With PET-OMAD-S (machine-learned potential), we obtain for Mg₂NF(001) surface (#141) (10.0-Å-thick slab) a surface energy of 0.9 J/m².
Calculations on Mg₃Pd(112̄0) surface (#194) (9.2-Å-thick slab) with SCAN+rVV10 (remark: doubtful: it includes the strain energy of another functional's geometry) yield a surface energy of 1.1 J/m².
With r2SCAN+SOC, we obtain for RhPt₅(110) surface (#123) (5.8-Å-thick slab) (remark: doubtful: it includes the strain energy of another functional's geometry) a surface energy of 2.1 J/m².
With HSE06, we obtain for LaMn₃Ge₂(101̄0) surface (#194) (10.5-Å-thick slab) (remark: doubtful: it includes the strain energy of another functional's geometry) a surface energy of 0.7 J/m².
With TPSS, we obtain for Ruddlesden-Popper Sr₂TiO₄(001) surface (6.3-Å-thick slab) (remark: doubtful: it includes the strain energy of another functional's geometry) a surface energy of 0.6 J/m².
Calculations on the (111) surface of Rb2ReCl6 (Fm-3m) (5.7 Å film) with HSE06 (remark: not the ground state) yield a surface energy of 0.1 J/m².
Calculations on CaCo₂P₂(100) surface (#129) (3.8-Å-thick slab) with PBEsol+SOC yield a surface energy of 1.3 J/m².
Calculations on BaCu₂In(112̄0) surface (#166) (4.5-Å-thick slab) with r2SCAN+SOC yield a surface energy of 0.8 J/m².
With HSE12s, we obtain for RhAuCuZn(110) surface (#216) (8.5-Å-thick slab) (remark: doubtful: it includes the strain energy of another functional's geometry) a surface energy of 1.4 J/m².
With HSE06, we obtain for La₂SbSe(112̄0) surface (#166) (6.6-Å-thick slab) (remark: doubtful: it includes the strain energy of another functional's geometry) a surface energy of 0.9 J/m².
Calculations on the (001) surface of GdVO3 (Pnma) (5.3 Å film) with PBEsol (remark: not the ground state) yield a surface energy of 1.4 J/m².
Calculations on the (10-10) surface of YTaN2 (R-3m) (5.6 Å film) with PET-OMat-S (machine-learned potential) yield a surface energy of 1.7 J/m².
Calculations on Ca₂YGa₆(101̄0) surface (#191) (6.3-Å-thick slab) with HSE06 (remark: doubtful: it includes the strain energy of another functional's geometry) yield a surface energy of 1.0 J/m².
With r2SCAN-L, we obtain for Co₂ZrGe₂(100) surface (#139) (7.5-Å-thick slab) (remark: doubtful: it includes the strain energy of another functional's geometry) a surface energy of 2.1 J/m².
With LDA, we obtain for Au₅CuSn₆(101̄0) surface (#162) (12.9-Å-thick slab) a surface energy of 1.0 J/m².
Calculations on the (0001) surface of TaAlSi (P3212) (11.2 Å film) with PBEsol yield a surface energy of 2.2 J/m².